a 5-atom cobalt cluster on the bare (110) surface of rutile TiO2 (most favorable stacked or standing-up configuration) was studied in r²SCAN+rVV10 (remark: depends on the slab's thickness), where its minimum Co–Co distance within the cluster equals 2.25 Å, its shortest distance to a surface O atom equals 1.97 Å, its Σq_Bader over the cluster atoms equals 1.70 e, its sum of the Hirshfeld spin moments of the cluster atoms equals 10.3 Bohr magnetons and its adhesion energy relative to the free cluster frozen in its supported geometry (positive = bound) equals 6.84 eV.